Calculated properties

Task: estimate the r2SCAN result for Sr4CuTa3O12 (P2_1/c, No. 14).
Answer: D_calc 7.31 g/cm3, signed distance to the hull of all other phases (positive above) 85 meV per atom and cohesion energy 6.48 eV/atom

Task: estimate the r2SCAN result for CsSc2ThAsTe3 (R3m, No. 160).
Answer: D_calc 6.12 g/cm3, cohesion energy 4.51 eV/atom and density of states at the Fermi level 0.421 per eV per atom

Task: estimate the r²SCAN+U result for Mn2InSbO6 (P1).
Answer: D_calc 5.89 g/cm3 and signed distance to the hull of all other phases (positive above) -18 meV per atom

Q: What does r²SCAN+rVV10 give for Ca3Ag3Mg4F17 (Pmc2_1, No. 26)?
A: The D_calc is 4.37 g/cm3, the signed distance to the hull of all other phases (positive above) is 31 meV per atom and the cohesion energy is 4.81 eV/atom.

Q: What does r2SCAN give for YWN3 (Iba2, No. 45)?
A: The D_calc is 7.79 g/cm3, the signed distance to the hull of all other phases (positive above) is 51 meV per atom and the cohesion energy is 6.46 eV/atom.

Q: What does r²SCAN+rVV10 give for BaTe (P-3m1)?
A: The D_calc is 5.10 g/cm3, the signed distance to the hull of all other phases (positive above) is 34 meV per atom and the cohesion energy is 4.44 eV/atom.
Experiment gives BaTe (Fm-3m) a cohesive energy of 3.66 eV per atom (heats of formation). Experiment gives BaTe (phase not stated) a density of 5.13 g/cm³ (cubic).

Q: What does r2SCAN give for lead aluminate (PbAl2O4) (Ama2, No. 40)?
A: The D_calc is 5.47 g/cm3, the signed distance to the hull of all other phases (positive above) is 18 meV per atom and the cohesion energy is 5.75 eV/atom.
Measurements on PbAl2O4 (P21) find a density of 5640 kg/m³, or 5.64 g/cm³.

Q: What does r²SCAN+rVV10 give for Mg2SeS (R-3m)?
A: The D_calc is 3.51 g/cm3, the signed distance to the hull of all other phases (positive above) is 13 meV per atom and the cohesion energy is 3.93 eV/atom.